Calculated properties

## the gas-phase dissociative ionization e⁻ + Ru(allyl)I → RuI + allyl⁺ + 2 e⁻
PBE0-D3(BJ)//ωB97X-D3(BJ) results
remark: not checked against measurements
Eth (thermochemical, 0 K): 11.32 eV

## trigonal tungsten hemicarbide in No. 162, H at a vacancy trap on the C sublattice, the lowest of the inequivalent C sites, H next to 6 W
r2SCAN results
H Bader charge: -0.49 e
volume of the H atom's Bader basin: 3.4 Å^3

## HfSiO4 in I41/amd, B on Si's site, in its lowest form at each charge
HSEsol results
remark: not checked against measurements
Ω_rel at q = 0: -5.8 Å^3

## gas-phase dissociative attachment (e + C2H5Br → H + CH2BrCH2⁻, anion made up of weakly associated fragments), parent molecule: bromoethane
B2GP-PLYP-D3(BJ)//ωB97X-D3(BJ) results
remark: not checked against measurements
Eth (thermochemical, 0 K): 0.99 eV